Formula  Symmetry  System  Functional  Remark  Result
MnPt2Al  Cmmm  under biaxial strain of +3% in the (010) plane  HSE06 hybrid DFT  not the ground state  calculated band gap 0.0 eV
Cs2SCl2Br4  I4/mmm  -  PET-OMat-S+D3(BJ) (machine-learned potential)  -  shear modulus (Hill average) 7.00 GPa; Young's modulus (Hill average) 17.71 GPa; elastic constant C11 23.61 GPa; elastic constant C12 5.04 GPa; elastic constant C13 8.48 GPa; elastic constant C33 21.61 GPa